Computed values

compound & system & method & density of states within about 0.4 eV of the Fermi energy [states/eV per atom] \\
\hline
tetragonal Nb$_{5}$Ge$_{3}$ & +1% (100) biaxial strain & HSE12s & 0.363 \\